DFT results

PBEsol gives Co<sub>2</sub>Sn<sub>3</sub> (P6<sub>3</sub>/mmc) a calculated band gap of 0.00 eV.

HSE06 gives CdZn<sub>2</sub>Te<sub>3</sub> (P3m1) a calculated smallest direct gap of 1.676 eV.

LDA gives Si<sub>2</sub>PN<sub>3</sub> (P2<sub>1</sub>) (on the lattice of Ge2PN3) a calculated smallest direct gap of 1.869 eV.

HSE06 gives SrAg2SeTe (P3m1) a formation energy of -0.96 eV per atom.

rev-vdW-DF2 gives Al<sub>2</sub>B<sub>5</sub>N<sub>4</sub>As<sub>3</sub> (R3m) a density of states within about 0.4 eV of the Fermi level of 0.120 states/eV per atom.

r2SCAN predicts that Mg<sub>2</sub>Ge<sub>3</sub> (C2/m) has a formation energy of 0.10 eV per atom.

rVV10 gives Mn<sub>2</sub>MoS<sub>2</sub>Se<sub>4</sub> (P3m1) a reflectance at 589 nm of 43.03 %, a refractive index at 589 nm of 4.177, an extinction coefficient at 589 nm of 1.589, a refractive index at 193 nm of 1.167 and an extinction coefficient at 193 nm of 1.692.

PBEsol gives MoWSi<sub>4</sub> (P4/nmm) (-1% biaxial strain in the (001) plane) a volume of 13.1 Å³ per atom.